Compound, Space group, System, Functional, Remark, Result
LaAgIn5, P4/mmm, "neutral La-on-Ag antisite, 28-atom cell", r2SCAN+SOC, -, density of states within about 0.4 eV of the Fermi level 0.479 states/eV per atom
Co₃Mo₂Ru₃, P6̄m2, -, GGA-PBEsol, -, density of states within about 0.4 eV of the Fermi level 0.946 states/eV per atom
ζ-Cu₁₀Sn₃, P6₃/m, "substitutional germanium impurity at the tin site (Ge_Sn), sublattice concentration 1/6", r²SCAN, -, density of states within about 0.4 eV of the Fermi level 0.220 states/eV per atom
L12 AuCu3, Pm-3m, "Co substituting for Cu, 1 in 24", HSE, -, density of states within about 0.4 eV of the Fermi level 0.235 states/eV per atom; spin polarisation near the Fermi level -2.48 %; net spin moment of the cell 2 μB; largest spin moment on one atom 2.050 μB
IrTi₃Zr₂, R3̄m, "substitutional vanadium impurity at the titanium site, sublattice concentration 1/12", HSE, -, density of states within about 0.4 eV of the Fermi level 0.896 states/eV per atom
AgCuHf, P4/mmm, -, HSE, -, density of states within about 0.4 eV of the Fermi level 0.347 states/eV per atom
C₇Hf₅NbTi, Cm, "neutral niobium-on-hafnium antisite (Nb_Hf) (site 5 of 5), 42 atoms/cell", HSE, -, density of states within about 0.4 eV of the Fermi level 0.154 states/eV per atom
LaSnZn, P6₃/mmc, "substitutional zirconium impurity at the lanthanum site (Zr_La) (site 1 of 2), sublattice concentration 1/12", GGA-PBEsol, -, density of states within about 0.4 eV of the Fermi level 0.332 states/eV per atom
AgCo₃, P6̄m2, "substitutional gold impurity at the silver site (Au_Ag), sublattice concentration 1/9", r2SCAN+rVV10, "doubtful: the cells may differ in a second way, such as a distortion that only some of them made, so their differences needn't come from the stated change", density of states within about 0.4 eV of the Fermi level 0.747 states/eV per atom; net spin moment of the cell 50.39 μB; largest spin moment on one atom 2.032 μB
C₅Ti₈, R3̄m, "substitutional platinum impurity at the titanium site (Pt_Ti) (3-fold site), sublattice concentration 1/16", optB88-vdW, -, density of states within about 0.4 eV of the Fermi level 0.565 states/eV per atom
Ca2LaCu4Si4, Immm, -, r²SCAN, -, density of states within about 0.4 eV of the Fermi level 0.413 states/eV per atom
Hf2Nb2Ti3C7, R-3m, -, HSE12s, -, density of states within about 0.4 eV of the Fermi level 0.150 states/eV per atom